VN (Fm-3m): calculated and measured properties

Density
- calculated, PBEsol: 6.386 g/cm³
- calculated, LDA: 6.51 g/cm³
- lab: 6.1 g/cm³ (face-centred cubic)
- lab: 6.11 g/cm³ (cubic)
- lab: 6.13 g/cm³ (298 K)

Debye temperature
- calculated, PBEsol: 852.5 K
- calculated, CHGNet 0.3.0 (machine-learned potential): 232.8 K
- calculated, LDA: 883.5 K
- calculated, PBE: 817.4 K
- calculated, MACE-MPA-0 (machine-learned potential): 630.8 K
- calculated, r2SCAN: 858.1 K
- lab: 420 K (B1, calorimetric, computed per mole of metal atoms, not per mole of all atoms, low-temperature specific heat)